First-principles data

When the silicon carbide (111)B [F-43m]/magnesium silicon arsenide (100) [I-42d] interface is calculated with r2SCAN+rVV10, the work of separation is 2.82 J/m², the shortest distance across is 1.85 Å and the interface dipole is 1.08 eV.
When the lanthanum bismuthide (100) [Fm-3m]/sodium magnesium fluoride (101) [Pnma] interface is calculated with r2SCAN+rVV10 (remark: this method failed a lab check: work of separation), the work of separation is 0.50 J/m².
When amorphous La0.9Be0.1O1.45 on 4H-SiC is calculated with dielectric-dependent PBE0 (remark: a learned potential made the glass), the theoretical insulator gap is 5.266 eV.
We ran r2SCAN+rVV10 on TiAl(101) on PdCoO2(01−11) (delafossite structure) and found that its spacing is 0.59 Å.
When C replacing Si at the interface between C49-TiSi2(010) and Si(001) (2D concentration of 0.84×10¹⁴ atoms per cm²) is calculated with DFT (r2SCAN) (remark: another sort of site lies lower; an idealized interface; this method failed its lab check), the shift of the electron barrier (doped less clean) is 0.02 eV.
We ran r2SCAN with HSE06 band edges on a titanium monosilicide/silicon(001) Schottky junction, with F segregation (remark: this method failed its lab check) and found that its electron barrier is 0.50 eV and its hole barrier is 0.62 eV.
When the BaAg5(0001) [P6/mmm]/zirconium(0001) [P63/mmc] interface is calculated with r2SCAN+rVV10, the work of separation is 2.62 J/m², the shortest distance across is 2.77 Å and the contact potential is -0.25 eV.
We ran r2SCAN with hybrid band edges on an a-Ta2O5 gate dielectric on SiGe (remark: a learned potential made the glass; this method failed its lab check) and found that its electron barrier is 0.824 eV and its hole barrier is 3.975 eV.
When the PdCoO2(01-12) [R-3m]/AlInAs2(100) [P-4m2] [zincblende (110)] interface is calculated with r2SCAN+rVV10, the shortest distance across is 1.82 Å and the interface dipole is 0.60 eV.
When the arsenic(0001) [R-3m]/copper diselenide (010) [Pnnm] interface is calculated with r2SCAN+rVV10, the work of separation is 0.36 J/m², the shortest distance across is 3.13 Å and the contact potential is -0.68 eV.
We ran r2SCAN+rVV10 on the ruthenium dioxide (101) [P42/mnm]/barium tungstate (101) [I41/a] interface and found that its shortest distance across is 2.19 Å and its interface dipole is 1.98 eV.
We ran r2SCAN with hybrid band edges on an a-Tb0.8Sr0.2O1.4 gate dielectric on 4H-SiC (remark: a learned potential made the glass; 4f levels left out) and found that its hole barrier is 2.224 eV.
When a crystalline Ru3Tc/a-ZrO2 gate stack, with 7 O/nm² at the interface is calculated with DFT (r2SCAN) (remark: a learned potential made the glass; this method failed its lab check), the effective work function is 5.247 eV.
When Sn_Si at the B-type NiSi2/Si(111) interface (2D concentration of 1.95×10¹⁴ atoms per cm²) is calculated with DFT (r2SCAN) (remark: an idealized interface; this method failed its lab check), the electron barrier is 0.59 eV and the hole barrier is 0.19 eV.
When F-43m NiMnSb(110) on Fddd Ag2SO4(011) is calculated with r2SCAN+rVV10, the shortest distance across is 2.02 Å and the interface dipole is -0.35 eV.
When ScAu on AlGaSb2(001) is calculated with DFT (r2SCAN), the interface energy is 0.30 J/m².